We ran ωB97X-D3(BJ) on gaseous InH(NMe2)2 (name: bis(dimethylamido)hydridoindium) and found that its distance from the indium centre to a ligand hydrogen atom is 1.708 Å, its distance from the indium centre to a ligand nitrogen atom is 2.010 Å, its ∠H–In–N is 120 degrees and its angle subtended at In by two N atoms is 120 degrees.
When gaseous InHI⁻ (singlet, anion of: hydridoiodoindium) is calculated with ωB97X-D3(BJ), the indium–hydrogen distance is 1.872 Å, the indium–iodine distance is 2.894 Å and the ∠H–In–I is 93 degrees.